| Compound | Symmetry | Theory | Remark | Result | observed |
|---|---|---|---|---|---|
| SiC | P63 | r2SCAN meta-GGA | - | electron density-of-states effective mass 0.66 m_e; hole density-of-states effective mass 0.84 m_e; minimum CB to CB+1 separation ΔE_min around the CBM 0.72 eV; electron effective mass in the lightest direction 0.32 m_e; maximum directional electron effective mass 0.48 m_e; splitting between the spin-up and spin-down conduction band minima 0.00 eV | SiC (α, wurtzite, P63mc): electron mass = 0.6 m_e |
| WB6O12 | R-3, #148 | r2SCAN meta-GGA | - | heat of formation -2.44 eV/atom | - |
| RbTlTi2O5 (rubidium thallium titanium oxide) | P2_1/c, #14 | HSE06 hybrid DFT | - | theoretical electronic band gap 4.49 eV | - |
| BaScGe (barium scandium germanide) | I4/mmm, #139 | r2SCAN meta-GGA | - | shear modulus of elasticity 25 GPa; E-modulus 59 GPa | - |
| BaSr7Zn8O16 (barium strontium zinc oxide) | Pm, #6 | HSEsol | - | theoretical electronic band gap 3.90 eV | - |
| Cu2ZnSiTe4 | Pmn2_1, #31 | r2SCAN+rVV10 | - | magnetic moment 0.00 μB/atom | - |
| BAsO4 | C2221 | r2SCAN meta-GGA | - | shear modulus of elasticity 56 GPa | - |
| ZrAsP | P4/nmm, #129 | r2SCAN meta-GGA | - | shear modulus of elasticity 51 GPa; E-modulus 135 GPa | - |
| Lu2HfS5 (lutetium hafnium sulfide) | C2/m, #12 | r2SCAN+D4 | - | V/N 24.0 Å³ per atom | - |
| VSeS(0 0 1) slab | Imma, #74 | r2SCAN meta-GGA | perhaps lowered by a distortion | surface formation energy 0.17 J m⁻² | - |
| K2Pb2O3 (potassium lead oxide) | I2_13, #199 | DD-RSH-CAM | - | bandgap calculated with the DD-RSH-CAM functional 3.01 eV | - |
| CuHfNSe | R-3m, #166 | HSE06 hybrid DFT | - | magnetic moment 0.00 μB/atom | - |
| MoBO3 | R-3c, #167 | r2SCAN meta-GGA | - | max. atomic moment 1.74 μB; μ_0M 0.00 T; energy change from FM to the most stable non-FM ordering -33 meV per magnetic atom | - |
| La2Th3Ge3C | P6_3/mcm, #193 | r2SCAN meta-GGA | the magnetic order is undecided | magnetic moment 0.08 μB/atom | - |
| Sr3AlSb2P | Cmce | r2SCAN+rVV10 | - | heat of formation -1.14 eV/atom | - |
| chalcopyrite GaAlAs2 | I-42d | r2SCAN+rVV10 | - | heat of formation -0.52 eV/atom | - |